Simulation summary

Fe2CoPt3 (Cmmm) by DFT (r2SCAN) -> average Fe Bader charge 0.79 e, average Co Bader charge 0.54 e, average Pt Bader charge -0.71 e
Sc₄Pt₅Ag (P4/mmm) by DFT (r2SCAN) -> average Sc Bader charge 1.68 e, average Pt Bader charge -1.36 e, average Ag Bader charge 0.07 e